Computed values

crystal	case	method	remark	result
clean Cu(111)	reaction Hf(NMe2)4 → Hf(NMe2)3* + NMe2* (Hf(NMe2)4 = tetrakis(dimethylamido)hafnium) at a full inhibitor layer of butylphosphonic acid (bound by BuPO3H2 → PC4H10O3* + ½ H2; 5.4 per nm²), surface cell area 1.48 nm²	rev-vdW-DF2//r²SCAN+rVV10	not checked against measurements; a surface atom is drawn up, over an unknown barrier; from a constrained structure, not a true saddle; its electronic state is in doubt	transition-state energy (relative to the separated reactants) 3.36 eV; activation barrier (from the adsorbed state) 3.84 eV
amorphous HfO$_2$ with 6.7×10¹⁴ OH/cm²	reaction O-H* + HfCl4 → O-HfCl3* + HCl at a full inhibitor layer of trimethoxy(phenyl)silane (bound by SiPh(OMe)3 + H* → SiC8H11O2* + CH4O; 2.5 per nm²), surface cell area 1.19 nm²	optB88-vdW//r²SCAN+rVV10	not checked against measurements; an unconfirmed saddle; one patch of a glass that a learned potential made; other bonds change too	transition-state energy (relative to the separated reactants) 0.36 eV; activation barrier (from the adsorbed state) 1.34 eV; shift of the transition-state energy by the inhibitor (inhibited less uninhibited surface, each at its best site) 1.85 eV
H/4H-SiC(0001) (one H on every first-layer Si)	reaction Si-H* + SiMe3(NMe2) → Si-SiMe3* + HNMe2 (SiMe3(NMe2) = (dimethylamino)trimethylsilane), surface cell area 0.98 nm²	ωB97M-V//r²SCAN+rVV10 with a CCSD(T) cluster correction	r2SCAN+rVV10 missed its lab check on barriers; on the hexagonally stacked one of this polytype's two terraces	transition-state energy (relative to the separated reactants) 2.27 eV
clean Ru(0001)	reaction [C5H6O2]H* + Ru(dmpd)2 → [C5H6O2]Ru(dmpd)* + Hdmpd (Ru(dmpd)2 = bis(2,4-dimethylpentadienyl)ruthenium) at a full inhibitor layer of acetylacetone (enol) (bound by Hacac → C5H7O2* + ½ H2; 2.5 per nm²), surface cell area 1.57 nm²	optB88-vdW//r²SCAN+rVV10	not checked against measurements	transition-state energy (relative to the separated reactants) 0.98 eV; activation barrier (from the adsorbed state) 1.99 eV; reaction energy (from the separated reactants to the adsorbed products) 0.11 eV; reaction energy (from the separated reactants to the separated products) 0.30 eV